DFT results

When an H atom (of a hydroxyl; nearest O at 0.969 and 2.21 Å; its O has Zn at 2.02 Å (which has 4 O), In at 2.15 Å (6 O), In at 2.46 Å (6 O)) at interstitial H (charge +1; as a hydroxyl; nearest metals Zn at 2.4 Å, In at 2.6 Å, In at 2.7 Å, In at 2.8 Å and In at 2.8 Å) in amorphous InGaZnO4 (cooled at 3 K/ps) is calculated with r2SCAN (remark: such values missed their lab check, which had only other elements; a learned potential made the glass), the C_Q (e²qQ/h) of ²H is 0.289 MHz and the quadrupolar asymmetry parameter η_Q is 0.04.